DFT results

crystal, symmetry, functional, result
langasite-type CTGS, -, PBE+D3, optical permittivity ε_opt 3.51
KSbSe2, P-1, r2SCAN+rVV10, formation energy -0.8 eV/atom